Relaxed structures from a DFT study of As on N's site next to B on Ga's site in GaN (P63mc)

They can include metastable forms, forms that only their symmetry keeps from distorting, and reference structures, such as a clean host or a free molecule. Many lattices were held, and may come from another functional. Learned potentials proposed many of the starting structures, and made any amorphous part.

A supercell with the defect (1 As, 1 B, 35 Ga and 35 N atoms), relaxed in r2SCAN:
72
Lattice="-7.9599 2.7574 5.1846 7.9599 -2.7574 5.1846 4.7759 8.2721 5.1846" pbc="T T T"
N 0.04 1.803 1.987
Ga -1.58 0.908 2.596
Ga 1.615 0.85 2.653
N 3.147 3.662 4.55
N 6.356 -1.805 4.553
N -1.63 0.98 4.553
N 4.812 0.95 4.551
N 0.05 3.591 4.556
N -3.189 3.695 4.566
N 1.699 0.714 4.664
Ga 4.763 4.575 5.103
Ga 3.159 7.367 5.106
Ga 4.782 -0.873 5.207
Ga 0.049 1.739 5.198
Ga 3.215 1.829 5.207
Ga 6.398 1.837 5.204
Ga -3.218 1.87 5.197
Ga -1.539 4.517 5.193
Ga 1.577 4.604 5.204
N 4.777 4.557 7.048
N 6.404 7.369 7.022
N 4.812 -0.9 7.149
N 0.008 1.825 7.14
N 3.215 1.853 7.15
N -1.567 4.574 7.145
N -0.005 7.362 7.137
N 3.153 7.368 7.051
N -3.207 1.845 7.162
N 6.395 1.828 7.155
N -4.791 4.579 7.16
N 1.597 4.602 7.157
N 7.941 4.639 7.17
Ga 4.782 6.433 7.509
Ga 1.62 0.918 7.725
Ga 0.023 9.211 7.726
Ga 4.796 0.929 7.799
Ga 7.981 0.894 7.79
Ga -1.6 0.952 7.798
Ga -3.174 3.689 7.788
Ga 0.02 3.659 7.794
Ga 3.199 3.687 7.778
Ga 6.36 3.675 7.776
Ga 9.516 3.682 7.804
Ga -4.802 6.418 7.797
Ga -1.561 6.409 7.797
Ga 1.594 6.45 7.769
Ga 7.917 6.482 7.836
N -3.184 9.195 9.645
N 1.58 0.91 9.675
N 3.161 3.63 9.738
N 6.415 3.584 9.731
N 0.02 3.663 9.749
N 9.496 3.702 9.742
N -1.584 6.423 9.736
N 1.53 6.449 9.734
N 0.003 9.198 9.679
As 4.975 6.531 9.777
N 7.849 6.613 9.849
Ga -1.584 10.114 10.285
Ga 0.014 1.823 10.386
Ga 3.15 1.803 10.38
Ga 1.601 4.606 10.376
Ga 7.905 4.662 10.381
Ga -0.041 7.383 10.384
Ga 4.795 4.362 10.455
Ga 3.007 7.461 10.455
B 6.62 7.485 10.469
N 6.46 7.399 12.103
N 1.591 4.607 12.328
N 4.781 4.535 12.389
N 3.14 7.381 12.391
Ga 4.81 6.449 12.84

A supercell with the defect (1 As, 1 B, 35 Ga and 35 N atoms), relaxed in HSE06:
72
Lattice="-7.9599 2.7574 5.1846 7.9599 -2.7574 5.1846 4.7759 8.2721 5.1846" pbc="T T T"
N 0.039 1.803 1.988
Ga -1.58 0.908 2.596
Ga 1.614 0.849 2.651
N 3.148 3.662 4.55
N 6.356 -1.805 4.554
N -1.631 0.979 4.554
N 4.813 0.95 4.552
N 0.049 3.591 4.558
N -3.189 3.694 4.566
N 1.7 0.715 4.666
Ga 4.763 4.575 5.103
Ga 3.158 7.368 5.106
Ga 4.782 -0.873 5.207
Ga 0.047 1.739 5.199
Ga 3.216 1.828 5.207
Ga 6.398 1.837 5.204
Ga -3.217 1.87 5.195
Ga -1.541 4.518 5.193
Ga 1.577 4.603 5.202
N 4.776 4.559 7.049
N 6.402 7.369 7.021
N 4.812 -0.901 7.149
N 0.007 1.825 7.142
N -1.568 4.574 7.146
N -0.005 7.361 7.138
N 3.153 7.368 7.052
N -3.208 1.845 7.162
N 6.395 1.829 7.156
N 3.215 1.854 7.15
N -4.791 4.577 7.161
N 1.597 4.601 7.157
N 7.94 4.638 7.17
Ga 4.781 6.434 7.504
Ga 1.62 0.919 7.724
Ga 0.023 9.211 7.724
Ga 4.796 0.929 7.798
Ga 7.98 0.894 7.79
Ga -1.601 0.951 7.798
Ga -3.175 3.688 7.787
Ga 0.019 3.659 7.793
Ga 3.199 3.686 7.777
Ga 6.36 3.675 7.777
Ga 9.515 3.682 7.803
Ga -4.802 6.417 7.797
Ga -1.562 6.409 7.797
Ga 1.594 6.449 7.768
Ga 7.916 6.482 7.833
N -3.184 9.195 9.647
N 1.581 0.91 9.675
N 3.162 3.63 9.739
N 6.413 3.584 9.733
N 0.02 3.664 9.749
N 9.496 3.702 9.742
N -1.584 6.423 9.737
N 1.532 6.449 9.735
N 0.002 9.198 9.679
As 4.983 6.536 9.778
N 7.851 6.615 9.85
Ga -1.584 10.114 10.284
Ga 0.015 1.823 10.384
Ga 3.151 1.803 10.379
Ga 1.601 4.606 10.376
Ga 7.904 4.661 10.382
Ga -0.041 7.382 10.381
Ga 4.794 4.361 10.455
Ga 3.006 7.462 10.454
B 6.625 7.488 10.471
N 6.461 7.4 12.104
N 1.591 4.606 12.33
N 4.781 4.534 12.389
N 3.139 7.381 12.39
Ga 4.807 6.447 12.838

A supercell with the defect (1 As, 1 B, 35 Ga and 35 N atoms), relaxed in PBEsol:
72
Lattice="-7.9599 2.7574 5.1846 7.9599 -2.7574 5.1846 4.7759 8.2721 5.1846" pbc="T T T"
N 0.04 1.803 1.988
Ga -1.579 0.908 2.596
Ga 1.614 0.849 2.655
N 3.146 3.663 4.549
N 6.357 -1.805 4.553
N -1.631 0.98 4.553
N 4.812 0.951 4.551
N 0.05 3.589 4.557
N -3.19 3.695 4.566
N 1.701 0.711 4.666
Ga 4.762 4.575 5.102
Ga 3.159 7.367 5.105
Ga 4.784 -0.874 5.207
Ga 0.049 1.737 5.199
Ga 3.215 1.83 5.207
Ga 6.399 1.837 5.205
Ga -3.218 1.87 5.197
Ga -1.54 4.516 5.193
Ga 1.576 4.604 5.204
N 4.776 4.557 7.047
N 3.152 7.368 7.05
N 6.403 7.369 7.021
N 4.813 -0.9 7.149
N 0.008 1.825 7.141
N 3.215 1.854 7.149
N -1.568 4.575 7.145
N -0.005 7.362 7.137
N -3.208 1.845 7.162
N 6.395 1.829 7.155
N -4.792 4.578 7.161
N 1.597 4.601 7.157
N 7.941 4.639 7.17
Ga 4.78 6.433 7.506
Ga 1.621 0.919 7.726
Ga 0.023 9.212 7.727
Ga 4.796 0.929 7.799
Ga 7.98 0.894 7.79
Ga -1.6 0.952 7.798
Ga -3.174 3.689 7.788
Ga 0.02 3.659 7.795
Ga 3.199 3.687 7.778
Ga 6.36 3.676 7.777
Ga 9.515 3.682 7.804
Ga -4.802 6.418 7.797
Ga -1.56 6.409 7.798
Ga 1.595 6.449 7.769
Ga 7.916 6.482 7.837
N -3.184 9.195 9.643
N 1.58 0.91 9.674
N 3.16 3.629 9.737
N 6.415 3.583 9.731
N 0.02 3.663 9.749
N 9.495 3.702 9.742
N -1.584 6.423 9.736
N 1.529 6.448 9.733
N 0.003 9.198 9.679
As 4.982 6.534 9.779
N 7.848 6.616 9.851
Ga -1.584 10.113 10.284
Ga 0.015 1.823 10.387
Ga 3.149 1.802 10.381
Ga 1.601 4.606 10.377
Ga 7.904 4.663 10.382
Ga -0.042 7.383 10.384
Ga 4.793 4.358 10.455
Ga 3.003 7.461 10.455
B 6.628 7.488 10.472
N 6.463 7.4 12.1
N 1.59 4.606 12.328
N 4.781 4.534 12.389
N 3.139 7.381 12.391
Ga 4.81 6.449 12.836

A supercell with the defect (1 As, 1 B, 35 Ga and 35 N atoms), relaxed in RPBE:
72
Lattice="-7.9599 2.7574 5.1846 7.9599 -2.7574 5.1846 4.7759 8.2721 5.1846" pbc="T T T"
N 0.042 1.801 1.99
Ga -1.578 0.906 2.597
Ga 1.613 0.846 2.66
N 3.143 3.664 4.55
N 6.356 -1.804 4.554
N -1.63 0.981 4.553
N 4.813 0.953 4.55
N 0.053 3.584 4.557
N -3.19 3.697 4.568
N 1.702 0.704 4.669
Ga 4.762 4.576 5.098
Ga 3.16 7.366 5.101
Ga 4.783 -0.872 5.207
Ga 0.052 1.731 5.197
Ga 3.215 1.831 5.207
Ga 6.4 1.837 5.206
Ga -3.22 1.871 5.199
Ga -1.537 4.513 5.193
Ga 1.574 4.606 5.205
N 4.776 4.556 7.045
N 3.152 7.368 7.048
N 6.403 7.369 7.019
N 4.815 -0.9 7.15
N 0.008 1.825 7.14
N -1.567 4.574 7.144
N -0.005 7.363 7.136
N -3.21 1.844 7.164
N 6.396 1.829 7.157
N 3.216 1.855 7.151
N -4.794 4.578 7.162
N 1.597 4.602 7.158
N 7.941 4.641 7.172
Ga 4.779 6.432 7.506
Ga 1.621 0.917 7.724
Ga 0.023 9.213 7.725
Ga 4.796 0.93 7.8
Ga 7.981 0.894 7.79
Ga -1.6 0.953 7.798
Ga -3.174 3.69 7.787
Ga 0.02 3.658 7.796
Ga 3.199 3.689 7.779
Ga 6.359 3.678 7.777
Ga 9.515 3.682 7.804
Ga -4.804 6.419 7.797
Ga -1.558 6.408 7.797
Ga 1.595 6.451 7.769
Ga 7.914 6.483 7.842
N -3.184 9.195 9.637
N 1.578 0.909 9.673
N 3.159 3.63 9.737
N 6.417 3.581 9.73
N 9.492 3.704 9.743
N -1.583 6.423 9.737
N 1.529 6.448 9.732
N 0.004 9.198 9.677
N 0.021 3.662 9.751
As 4.986 6.534 9.778
N 7.844 6.62 9.853
Ga -1.586 10.112 10.282
Ga 0.015 1.822 10.389
Ga 3.147 1.802 10.383
Ga 1.601 4.608 10.376
Ga 7.901 4.668 10.38
Ga -0.042 7.385 10.386
Ga 4.794 4.357 10.455
Ga 3.006 7.459 10.454
B 6.626 7.487 10.472
N 6.462 7.4 12.093
N 1.59 4.608 12.328
N 4.782 4.534 12.391
N 3.141 7.38 12.392
Ga 4.814 6.45 12.827
